## AgPt5Si (P4/mmm), single-crystalline, (111) top surface, in-plane current with I ⟂ [1-10], specularity parameter p = 0 at all surfaces
r2SCAN + a Boltzmann size-effect model results
remark: not checked against measurements; its bulk resistivity comes from a calculation that missed its lab check
electrical resistivity at T = 295 K for a square cross-section interconnect line with 5 nm width: 31.3 μΩ cm
electrical resistivity at T = 295 K for a square cross-section interconnect line with 10 nm width: 23.1 μΩ cm
electrical resistivity at T = 295 K for a square cross-section interconnect line with 20 nm width: 18.8 μΩ cm

## cubic zirconium monophosphide, single-crystalline, (110) top surface, in-plane current with I ⟂ [1-10], specularity parameter p = 0 at all surfaces
r2SCAN + a Boltzmann size-effect model results
remark: not checked against measurements; its bulk resistivity comes from a calculation that missed its lab check
electrical resistivity at T = 295 K for a square cross-section interconnect line with 5 nm width: 38.0 μΩ cm
electrical resistivity at T = 295 K for a square cross-section interconnect line with 10 nm width: 33.0 μΩ cm
electrical resistivity at T = 295 K for a square cross-section interconnect line with 20 nm width: 30.3 μΩ cm

## Rh3Y2Ge (R-3m), single-crystalline, (10-11) top surface, in-plane current with I ⟂ [01-1-1], specularity parameter p = 0 at all surfaces
r2SCAN + a Boltzmann size-effect model results
remark: not checked against measurements; its bulk resistivity comes from a calculation that missed its lab check
electrical resistivity at T = 295 K for a square cross-section interconnect line with 5 nm width: 73.8 μΩ cm
electrical resistivity at T = 295 K for a square cross-section interconnect line with 10 nm width: 53.1 μΩ cm
electrical resistivity at T = 295 K for a square cross-section interconnect line with 20 nm width: 43.0 μΩ cm

## theta-Ga2Cu, single-crystalline, (100) top surface, in-plane current with I ⟂ [010], specularity parameter p = 0 at all surfaces
r2SCAN + a Boltzmann size-effect model results
remark: not checked against measurements; its bulk resistivity comes from a calculation that missed its lab check
electrical resistivity at T = 295 K for a square cross-section interconnect line with 5 nm width: 33.1 μΩ cm
electrical resistivity at T = 295 K for a square cross-section interconnect line with 10 nm width: 21.5 μΩ cm
electrical resistivity at T = 295 K for a square cross-section interconnect line with 20 nm width: 15.4 μΩ cm

## A15 Mo3Sn (Pm-3n), averaged over orientations, single crystal with fully diffuse surfaces
r2SCAN + a Boltzmann size-effect model results
remark: not checked against measurements; its bulk resistivity comes from a calculation that missed its lab check
electrical resistivity at T = 295 K for a square cross-section interconnect line with 5 nm width: 36.3 μΩ cm
electrical resistivity at T = 295 K for a square cross-section interconnect line with 10 nm width: 26.6 μΩ cm
electrical resistivity at T = 295 K for a square cross-section interconnect line with 20 nm width: 21.9 μΩ cm
electrical resistivity at T = 295 K for a square cross-section interconnect line with 50 nm width: 19.2 μΩ cm

## filled Re3B-type V3PN, (001) surface orientation, [100] transport direction, no grain boundaries, purely diffuse surface scattering
r2SCAN + a Boltzmann size-effect model results
remark: not checked against measurements; its bulk resistivity comes from a calculation that missed its lab check; the mean free path is too short for Boltzmann transport to be reliable
electrical resistivity at T = 295 K for a square cross-section interconnect line with 5 nm width: 76.5 μΩ cm
electrical resistivity at T = 295 K for a square cross-section interconnect line with 10 nm width: 66.6 μΩ cm
electrical resistivity at T = 295 K for a square cross-section interconnect line with 20 nm width: 61.9 μΩ cm

## AlMgSi (Pnma), (100) surface orientation, [010] transport direction, no grain boundaries, purely diffuse surface scattering
r2SCAN + a Boltzmann size-effect model results
remark: not checked against measurements; its bulk resistivity comes from a calculation that missed its lab check
electrical resistivity at T = 295 K for a square cross-section interconnect line with 5 nm width: 24.2 μΩ cm
electrical resistivity at T = 295 K for a square cross-section interconnect line with 10 nm width: 16.4 μΩ cm
electrical resistivity at T = 295 K for a square cross-section interconnect line with 20 nm width: 12.2 μΩ cm

## Cu2LiGe (Fm-3m), single-crystalline, (001) top surface, in-plane current with I ⟂ [110], specularity parameter p = 0 at all surfaces
r2SCAN + a Boltzmann size-effect model results
remark: not checked against measurements; its bulk resistivity comes from a calculation that missed its lab check
electrical resistivity at T = 295 K for a square cross-section interconnect line with 5 nm width: 26.3 μΩ cm
electrical resistivity at T = 295 K for a square cross-section interconnect line with 10 nm width: 16.6 μΩ cm
electrical resistivity at T = 295 K for a square cross-section interconnect line with 20 nm width: 11.6 μΩ cm

## L12 lanthanum tristannide (Pm-3m), no grain boundaries, completely diffuse surface scattering, orientation average
RPBE + a Boltzmann size-effect model results
remark: not checked against measurements; its bulk resistivity comes from a calculation that missed its lab check; the lattice has imaginary phonons at 295 K in one or more functionals
electrical resistivity at T = 295 K for a square cross-section interconnect line with 5 nm width: 43.7 μΩ cm
electrical resistivity at T = 295 K for a square cross-section interconnect line with 10 nm width: 33.5 μΩ cm
electrical resistivity at T = 295 K for a square cross-section interconnect line with 20 nm width: 28.6 μΩ cm
electrical resistivity at T = 295 K for a square cross-section interconnect line with 50 nm width: 25.8 μΩ cm

## L10 ZnPt, (101) surface orientation, [010] transport direction, no grain boundaries, purely diffuse surface scattering
r2SCAN + a Boltzmann size-effect model results
remark: not checked against measurements; its bulk resistivity comes from a calculation that missed its lab check
electrical resistivity at T = 295 K for a square cross-section interconnect line with 5 nm width: 35.1 μΩ cm
electrical resistivity at T = 295 K for a square cross-section interconnect line with 10 nm width: 19.7 μΩ cm
electrical resistivity at T = 295 K for a square cross-section interconnect line with 20 nm width: 11.7 μΩ cm

## VRh3 (Pm-3m), (001) top surface, current along [100], single crystal with fully diffuse surfaces
r2SCAN + a Boltzmann size-effect model results
remark: not checked against measurements; its bulk resistivity comes from a calculation that missed its lab check
electrical resistivity at T = 295 K for a square cross-section interconnect line with 5 nm width: 31.1 μΩ cm
electrical resistivity at T = 295 K for a square cross-section interconnect line with 10 nm width: 20.5 μΩ cm
electrical resistivity at T = 295 K for a square cross-section interconnect line with 20 nm width: 15.2 μΩ cm

## MgAg2Cd (Fm-3m), (001) top surface, current in that plane and perpendicular to [110], single crystal with fully diffuse surfaces
r2SCAN + a Boltzmann size-effect model results
remark: not checked against measurements; its bulk resistivity comes from a calculation that missed its lab check
electrical resistivity at T = 295 K for a square cross-section interconnect line with 5 nm width: 25.1 μΩ cm
electrical resistivity at T = 295 K for a square cross-section interconnect line with 10 nm width: 14.6 μΩ cm
electrical resistivity at T = 295 K for a square cross-section interconnect line with 20 nm width: 9.27 μΩ cm